ωB97M-V/SMD//B3LYP-D4 run on the aqueous cleavage of the Si-Cl bond of SiH(SiH3)2-Cl (a cluster model of silicon after a halogen's etch) by OH⁻, 3 further explicit waters, etchant at 1 mol/L, direct path with no adduct (remark: this method missed its lab check; rough, as its top isn't a saddle) finished: contribution of the gas-phase electronic energy to Δ‡G at T = 25 °C = -48.8 kJ/mol, continuum solvation term of the activation Gibbs energy ΔG‡ at 25 °C = 22.7 kJ/mol, contribution of the zero-point energy change to the free energy of activation at 25 °C = 10.0 kJ/mol, thermal enthalpy correction to ΔG‡ (excluding ZPE) at 25 °C = -0.4 kJ/mol, −TΔ‡S (25 °C) = 52.6 kJ/mol
r²SCAN+rVV10 run on clean Ru(0001), surface Ru atom (bonded to 9 Ru, and to C of the adsorbate; 0.1 Å above the adsorbate-free surface's top heavy atom; one of 2 alike) beside intact adsorbed CH2, areal coverage of 0.99 per square nanometer finished: d_min(Ru–Ru) = 2.60 Å, upper end of the Ru–Ru bond-length range = 2.84 Å, surface–adsorbate Ru–C bond length = 2.06 Å
HSE06 on r²SCAN+rVV10 geometries run on layered hexagonal (held flat) AlN with In on 16.7% of the cation sites, clamped to the wurtzite phase's (0001) plane at -1% biaxial strain, one quasi-random Al40In8N48 cell (remark: not checked against measurements) finished: energy above the wurtzite film = 578.4 meV per formula unit
DFT (r2SCAN) run on the Lu adatom on Al/Lu-terminated C15 Al2Lu(110), ideal cut, lowest-energy termination (remark: not checked against measurements; its lowest form is Lu on Al's site plus Al adatom; uses lower magnetic states in which it wasn't relaxed; a lower electronic state may exist; this ideal face wouldn't be stable in equilibrium) finished: Vineyard frequency prefactor, hop along [-110] = 4.6 THz, absolute value of the imaginary vibrational frequency at the transition state, along [-110] = 0.6 THz
HSE06 on r²SCAN geometries run on amorphous oxide of Ga and Zn in the atomic ratio 1:1, O atom (bonded to 1 Ga and 3 Zn; to 1 Ga and 2 Zn without the defect; 3.92 Å from the defect) at interstitial H (charge -1; as a hydroxyl; nearest metals Zn at 2.5 Å, Ga at 2.6 Å, Zn at 2.6 Å, Zn at 2.6 Å and Zn at 2.6 Å) (remark: such values missed their lab check; a learned potential made the glass; it may ionize in a larger cell; metals trap two of the electrons, and in HSE06 such forms are almost never as stable as charge +1; includes a lasting rearrangement of the glass) finished: C_Q (e²qQ/h) of ¹⁷O = -4.50 MHz
DFT (r2SCAN) run on amorphous In-Ga-Zn oxide (In:Ga:Zn = 4:1:1), O atom (bonded to 3 In and 1 Ga; 2.93 Å from the defect) at an O vacancy holding one H (charge +1; as H on metal; the missing O was bonded to 3 In and 1 Zn; nearest metals In at 2.0 Å, In at 2.2 Å, Zn at 2.3 Å, In at 2.4 Å and Zn at 3.2 Å) (remark: not checked against measurements; a learned potential made the glass; without the cell's charged background, about 0.2 eV higher per unit of positive charge; with the core hole its sign may differ) finished: initial-state oxygen 1s core-electron binding energy minus its mean value in the film without defects = 0.31 eV, initial-state chemical shift of the O 1s XPS binding energy from the same atom's defect-free value = 0.16 eV
HISS + transition-state theory with r²SCAN prefactors run on H interstitial in amorphous In-Zn-O (In:Zn = 5:1), structure 1, 174 atoms per cell (remark: a learned potential made the glass; the activation energy is too high, to judge by measurements) finished: Arrhenius activation energy of the defect diffusivity (q = +1, 100–400 °C) = 1.23 eV, Arrhenius pre-exponential of the diffusivity as log10(D0 in cm²/s), q = +1, T = 100–400 °C = -1.5
DFT (r2SCAN) run on zinc-blende GaAs (F-43m), As-on-Ga antisite (AsGa), N↑ − N↓ equivalent to 1 μB at q = +1 and 0 μB at q = 0 (remark: this level is far from its measurements; such values missed their lab check) finished: energy released on relaxing charge state +1 from the equilibrium geometry of charge state 0 to its own = 0.11 eV, electron–phonon coupling strength (Huang–Rhys factor) in charge state +1, from the geometry of charge state 0 = 5.5, effective vibrational energy ħΩ of the charge +1 state along the +1/0 configuration coordinate = 18 meV, energy released on relaxing charge state 0 from the equilibrium geometry of charge state +1 to its own = 0.11 eV, electron–phonon coupling strength (Huang–Rhys factor) in charge state 0, from the geometry of charge state +1 = 5.5, effective vibrational energy ħΩ of the charge 0 state along the +1/0 configuration coordinate = 18 meV
PBE0-D3(BJ)/SMD//B3LYP-D4 with 12 explicit outer waters run on acid ionization [Si(C2O4)2(H2O)2](aq) ⇌ H⁺(aq) + [Si(C2O4)2(OH)(H2O)]⁻(aq), ligand, in any protonation state: oxalate (remark: the same calculation in ωB97M-V/SMD missed its lab check; the method's mean absolute error on like measurements is 2.2 log units) finished: pK_a at 25 °C = 2.7
DFT (r2SCAN) run on polar orthorhombic (Pca21) HfO2 with Gd on 6.25% of the cation sites, Ti on 3.12% of the cation sites and compensating vacancies on 1.56% of the O sites, stress-free, one quasi-random Hf29Gd2TiO63 cell, uniform polarization reversal with the polar and spacer layers swapping roles (remark: the same calculation in r2SCAN+rVV10 missed its lab check; another path to the same state is lower; real films switch at far lower fields) finished: forward-switching intrinsic Ec, from the steepest gradient of the energy–polarization path = 11.3 MV/cm, theoretical intrinsic coercivity from the steepest slope of the polarization-reversal path, backward = 11.1 MV/cm
optB88-vdW//r²SCAN+rVV10 run on amorphous Si3N4 surface with 4.3 NH2 nm⁻² and 4.3 NH nm⁻², inhibitor layer of imidazole (bound by imidazole → C3H3N2* + H*, opening a bond of the surface), 1.16 nm² surface unit cell (remark: r2SCAN+rVV10 missed its lab check on layers' densities and losses; one patch of a glass that a learned potential made; sensitive to the site; the slab has a lower form; this layer may not form) finished: reaction energy per newly adsorbed molecule as the surface density rises from 0 to 0.9 molecules/nm² = -1.32 eV
PBEsol + Landauer transport run on B_i at the Σ3 (111)[1-10] STGB in CsCl-type NiAl, solute coverage of 7.04 nm⁻² (remark: the same calculation in r2SCAN missed its lab check on pure metals' clean boundaries; the solute changed the boundary's structure; may not be converged) finished: increase in resistance-area product over the clean boundary = 0.445 fΩ m², specific resistance = 1.12 fΩ m², R̄ = 55.0 %, specific Landauer conductance (per unit area) = 0.4886 ×10¹⁵ S/m²
LAK ΔSCF on r²SCAN geometries run on amorphous InGaZnO4, In atom (with a share of the trapped electrons; neighbours O at 2.07, 2.19, 2.33 and 2.43 Å; nearest metal In at 2.92 Å; 2.65 Å from the defect) at interstitial H (charge -1; as a hydroxyl; nearest metals Zn at 2.4 Å, Ga at 2.6 Å, In at 2.6 Å, In at 2.9 Å and Zn at 3.2 Å) (remark: not checked against measurements; a learned potential made the glass; it may ionize in a larger cell; metals trap two of the electrons, and in HSE06 such forms are almost never as stable as charge +1; includes a lasting rearrangement of the glass; without the cell's charged background, about 0.2 eV higher per unit of positive charge) finished: ΔBE(In 3d) relative to the In mean in the defect-free film = -0.58 eV
r²SCAN+rVV10 run on bare amorphous HfO2, etch step PF3(g) → F (on 1 Hf) + PF2 (on 1 O) (PF3 breaking its P-F bond), 1.19 nm² cell (remark: one patch of a glass that a learned potential made) finished: Bader charge of the reacting O atom at the transition state = -1.41 e, Bader charge of the reacting Hf atom at the transition state = 2.71 e, Bader charge of the reacting P atom at the transition state = 2.32 e, Bader charge of the reacting F atom at the transition state = -0.76 e
DFT (r2SCAN) run on amorphous Ga2O3, O atom (bonded to 3 Ga; 2.89 Å from the defect) at an O vacancy (charge 0; the missing O was bonded to 3 Ga; nearest metals Ga at 1.4 Å, Ga at 1.6 Å, Ga at 2.1 Å, Ga at 3.0 Å and Ga at 3.4 Å) (remark: not checked against measurements; a learned potential made the glass; with the core hole its sign may differ) finished: initial-state oxygen 1s core-electron binding energy minus its mean value in the film without defects = -0.28 eV, initial-state chemical shift of the O 1s XPS binding energy from the same atom's defect-free value = -0.08 eV
dielectric-dependent range-separated hybrid r²SCAN run on Ge substitutional at the Mo site of freestanding single-layer 2H-MoSe2 (remark: such values missed their lab check) finished: E(1+/0) - E_VBM = 0.48 eV, E_CBM - E(1+/0) = 1.96 eV, Fermi-level position of the +1/0 charge-state transition, with the vacuum level as zero = -5.51 eV, E(0/1-) - E_VBM = 1.32 eV, E_CBM - E(0/1-) = 1.12 eV, Fermi-level position of the 0/-1 charge-state transition, with the vacuum level as zero = -4.67 eV